Simulation summary

Compound; Symmetry; Theory; Phonon free energy Fph(50 K) [meV atom⁻¹]; Phonon free energy Fph(100 K) [meV atom⁻¹]; Phonon free energy Fph(200 K) [meV atom⁻¹]; Phonon free energy Fph(298 K) [meV atom⁻¹]; Phonon free energy Fph(600 K) [meV atom⁻¹]; Phonon free energy Fph(1000 K) [meV atom⁻¹]
scandium formate; R-3c; r2SCAN+rVV10; 154; 152; 143; 128; 58; -78
Ca-Ni-Ga compound CaNiGa2; Cmcm; r2SCAN meta-GGA; 29; 25; 5; -25; -162; -403
Ni-Ir compound NiIr2; Immm; r2SCAN meta-GGA; 30; 27; 9; -20; -151; -385
magnesium zirconium palladium antimonide MgZrPd2Sb2; I-42d; r2SCAN meta-GGA; 28; 24; 4; -26; -165; -408